DFT results

Q: What does DFT (PBEsol) give for lanthanum lutetium oxide (P3m1) (under biaxial strain of +2% in the (0001) plane, other dimensions fixed) (remark: without LO-TO splitting)?
A: The highest Γ-point phonon frequency is 509 cm-1.